DFT results

Calculations on Ba₂ZrRuO₆ (space group P4/mmm, No. 123) with SevenNet-0 (machine-learned potential) (remark: not the ground state) yield a Voigt–Reuss–Hill shear modulus of 72.98 GPa, a modulus of elasticity (Hill average) of 188.2 GPa, an elastic stiffness c11 of 255.0 GPa, an elastic stiffness c12 of 94.20 GPa, an elastic stiffness c13 of 96.83 GPa and an elastic stiffness c33 of 256.8 GPa.
With PET-OMat-S (machine-learned potential), we obtain for LiCaAlAs₂ (space group Pmmm, No. 47) a Voigt–Reuss–Hill shear modulus of 12.27 GPa and a modulus of elasticity (Hill average) of 32.99 GPa.
With MACE-MPA-0+D3(BJ) (machine-learned potential), we obtain for MnGa2O4 (space group Fd-3m) a Voigt–Reuss–Hill shear modulus of 56.23 GPa, a modulus of elasticity (Hill average) of 151.9 GPa, a ν_H of 0.350, a polycrystalline longitudinal elastic wave velocity v_l of 6.657 km/s, a transverse acoustic velocity v_T in polycrystalline form of 3.193 km/s and a Debye temperature from elastic wave velocities of 479.0 K.
With PET-OMat-S (machine-learned potential), we obtain for Fe₂CoPd₃Ni₂ (space group Amm2, No. 38) a Voigt–Reuss–Hill shear modulus of 77.00 GPa, a modulus of elasticity (Hill average) of 198.4 GPa, a ν_H of 0.288, a polycrystalline longitudinal elastic wave velocity v_l of 5.149 km/s, a transverse acoustic velocity v_T in polycrystalline form of 2.809 km/s and a Debye temperature from elastic wave velocities of 397.6 K.
Calculations on AlN (aluminum nitride) (space group F4̄3m, No. 216) with MEAM (force field) yield a Voigt–Reuss–Hill shear modulus of 66.92 GPa, a modulus of elasticity (Hill average) of 183.6 GPa, an elastic stiffness c11 of 288.8 GPa, an elastic stiffness c12 of 213.3 GPa, an elastic stiffness c44 of 98.17 GPa and a ν_H of 0.372. Experiment gives AlN (P63mc) a shear modulus of 131 GPa, a Young's modulus of 308 GPa (298 K) and a Poisson's ratio of 0.25 (ceramic, 298 K).
Calculations on KLaSn₂O₆ (space group Fm3̄m, No. 225) with r²SCAN yield a Voigt–Reuss–Hill shear modulus of 100.3 GPa, a modulus of elasticity (Hill average) of 252.2 GPa, an elastic stiffness c11 of 329.2 GPa, an elastic stiffness c12 of 95.42 GPa and an elastic stiffness c44 of 90.55 GPa.
Calculations on CdNiS₂ (space group R3m, No. 160) with PET-OMat-S (machine-learned potential) yield a Voigt–Reuss–Hill shear modulus of 10.84 GPa, a modulus of elasticity (Hill average) of 30.81 GPa, an elastic stiffness c11 of 87.80 GPa, an elastic stiffness c12 of 54.69 GPa, an elastic stiffness c13 of 50.12 GPa and an elastic stiffness c33 of 105.8 GPa.
With rigid-ion Morse (force field), we obtain for Ba₂SrTi₃O₉ (space group Cmmm, No. 65) a Voigt–Reuss–Hill shear modulus of 89.33 GPa, a modulus of elasticity (Hill average) of 226.9 GPa, a ν_H of 0.270, a polycrystalline longitudinal elastic wave velocity v_l of 7.040 km/s, a transverse acoustic velocity v_T in polycrystalline form of 3.951 km/s and a Debye temperature from elastic wave velocities of 563.0 K.